Task: estimate the r2SCAN result for the L12 Al3Sc(111) / 3.5 Cl atoms per nm² / L12 Al3Sc(111) junction (listed from the bottom up, close-packed rows parallel, the two leads aligned) (remark: an idealized interface).
Answer: net Bader charge per area of the Cl -3.3 e/nm²